First-principles data

Compound  Symmetry  System  Theory  Remark  Heat of formation [eV/atom]
Hf2NbSe2Te4  P3m1, #156  -  rev-vdW-DF2  -  -0.85
LiCo2IO6  R3  -  PBEsol  -  -1.02
Ca4Ni4Ga  C2/m, #12  -  optB88-vdW  doubtful: it includes the strain energy of another functional's geometry  -0.37
Li3NbO8  I-42m, #121  -  PBEsol  -  -1.43
Ti3PtO  Pm-3m, #221  -  optB88-vdW  doubtful: it includes the strain energy of another functional's geometry  -1.67
Pb2HfSnO6  Fm-3m, #225  -  MS1  doubtful: it includes the strain energy of another functional's geometry  -2.01
Cd2MgSe2Te  P3m1  -  r2SCAN  -  -0.86
TaMoSi2C4  P3m1  -  PET-OMat-S (machine-learned potential)  -  0.10
V6NiPd  Pm-3, #200  -  r2SCAN  -  -0.14
ZrTa2C  Cmmm  -  r2SCAN  -  -0.51
Ag2HgSnS4  Ama2, #40  -  SevenNet-l3i5 (machine-learned potential)  -  -0.24
NaAgIn2Se4  Ama2, #40  -  MS0  doubtful: it includes the strain energy of another functional's geometry  -0.58
Cs2LiMnH6  P-3m1  -  HSE06  doubtful: it includes the strain energy of another functional's geometry  -0.22
Ag2ZnSiO4  C2/m, #12  -  MACE-MPA-0 (machine-learned potential)  -  -1.46
ScGa2AlN4  I-4, #82  -  SevenNet-l3i5 (machine-learned potential)  -  -0.99
Ti2Ta2Ru2Co3Ni3  Cm, #8  -  r2SCAN  -  -0.19
V2CoIn  Immm, #71  -  PBEsol  -  0.05
CuMoSe4  P1, #1  ordered P1 structure with 50% unlike-atom pairs  HSE06  doubtful: it includes the strain energy of another functional's geometry  -0.13
Ir4Pt6Ni2CuAu3  P1, #1  -  LDA  doubtful: it includes the strain energy of another functional's geometry  0.10
Mg2Hg2SSe3  R3m, #160  -  r2SCAN  -  -0.87
RhPdAs  P-62m, #189  -  PET-OMAD-S (machine-learned potential)  -  -0.44
CaWF6  Fm-3m, #225  -  LAK  doubtful: it includes the strain energy of another functional's geometry  -3.12
CsKTl2Se4  I422, #97  ordered I422 structure with 33% unlike-atom pairs  PET-MAD-S 1.6+D3(BJ) (machine-learned potential)  -  -0.84
Mg4La2PtLi  Amm2, #38  -  PET-OMAD-S (machine-learned potential)  -  -0.30